Simulation summary

At the r2SCAN level, Ag4Cu3 (space group I4/mmm, tetragonal) shows a resistivity times mean free path along worst axis of 9.18 ×10⁻¹⁶ Ω m².

According to r2SCAN, BaBr2·H2O (space group Pnma, orthorhombic) has an electron mass (along b) of 0.33 m_e, an electron mass (along c) of 0.37 m_e and an electron mass (along a) of 0.39 m_e.